The Fe–Ga complex (Fe_i–Ga_Si) in diamond cubic silicon (Fd-3m) (charge 0, spin 3/2, about C3v symmetry, nucleus: Si with 1 Ga at 2.33 Å and 3 Si at 2.34 Å, 4.82 Å from the atom with the most spin) was studied in DD-PBE0 on HSE06 geometries (remark: the isotropic part lacks core polarization), where its isotropic ²⁹Si hyperfine coupling a equals -4.66 MHz and its axial ²⁹Si hyperfine coupling b (A∥ = a + 2b) equals -1.03 MHz.